DFT results

We ran HSE06 with spin-orbit coupling on GaInSe₄Zn in I4̄ and found that its HSE06 direct–fundamental gap difference including SOC is 0.00 eV and its HSE06 energy gap without minus with spin-orbit interaction is 0.14 eV.

We ran r²SCAN on Cl₂·2H₂O in P2₁/c and found that its V/N is 13.1 Å3/atom.

We ran r²SCAN on Br₃CsV in P6₃/mmc and found that its magnetization M is 0.00 μ_B/atom.

We ran r2SCAN+rVV10 on CdCoTe₂ in Pmc2₁ and found that its calculated band gap E_g is 1.00 eV.